Calculated properties

SG4 gives Co2Hf2In5Zr2 (space group P2/m) a density of states N(E) averaged over approximately EF ± 0.4 eV of 0.548 states/eV per atom.